I2* → 2 I* on W(110) was studied in harmonic transition-state theory on r2SCAN+rVV10//rev-vdW-DF2 (remark: the same calculation in rev-vdW-DF2 missed its lab check on barriers; no saddle, as the path falls straight to the products; a reactant or product has no intact minimum), where its log₁₀(k_−1/s⁻¹), reverse step, per site with θ = 1 for each reacting adsorbate, T = 300 °C equals -13.9. Within HSE06 ΔSCF on r2SCAN geometries, a Zn atom (with a share of the trapped electrons; neighbours O at 1.96, 2.07 and 2.26 Å; nearest metal Zn at 2.45 Å; 1.64 Å from the defect) at an O vacancy (charge 0; the missing O was bonded to 4 Zn; nearest metals Zn at 1.6 Å, Zn at 1.8 Å, Zn at 1.8 Å, Zn at 2.9 Å and Zn at 3.1 Å) in amorphous mixed oxide of indium, gallium and zinc in the atomic proportions 1:3:6 (remark: not checked against measurements; a learned potential made the glass) is found to have a Zn 2p core-level shift (CLS) from the mean Zn binding energy in the pristine film of 0.40 eV.